HfZrO4 (Pc), W on Hf's site next to interstitial H, polar orthorhombic phase, Hf and Zr in alternate (001) planes, charge +1, spin 1, about C1 symmetry, nucleus: O with 1 W at 2.07 Å, 2 Zr at 2.14 to 2.26 Å and 1 Hf at 2.24 Å, 2.07 Å from the atom with the most spin; r²SCAN on HSE06 geometries; quadrupole coupling eQVzz/h of ¹⁷O -2.52 MHz; net spin on the atom (in its Voronoi cell) 0.068 electrons
alpha-Al2O3, Y dopant on an Al site adjacent to a C dopant on an Al site, charge +2, spin 1/2, about C1 symmetry, nucleus: O with 3 Al at 1.82 to 2.01 Å, with the most spin; r²SCAN on HSE06 geometries; quadrupole coupling eQVzz/h of ¹⁷O -8.93 MHz; net spin on the atom (in its Voronoi cell) 0.570 electrons